Computed values

Q: What does DFT-PBE give for PtPdSi2 (Pmc21) (+3% biaxial strain in the (001) plane)?
A: The average DOS within approximately ±0.2 eV of the Fermi level is 0.274 states/eV per atom.

Task: estimate the MACE-MPA-0 (machine-learned potential) result for Cd8Se2Te3S3 (Pm).
Answer: arithmetic mean of the Voigt and Reuss shear moduli 13.94 GPa, Young's modulus (Voigt–Reuss–Hill average) 37.55 GPa, νH 0.347, longitudinal sound velocity vl (polycrystalline) 3.397 km s⁻¹, polycrystalline shear wave velocity 1.643 km s⁻¹ and Debye characteristic temperature from elastic data 175.2 K

Task: estimate the rev-vdW-DF2 result for GeBi2Sb2Te7 (P-3m1) (under biaxial strain of +1.5% in the (0001) plane).
Answer: strain perpendicular to the (0001) plane -1.615 %

Q: What does DFT-PBEsol give for Ta2SrBaO6 (Fm-3m)?
A: The bulk modulus is 200 GPa.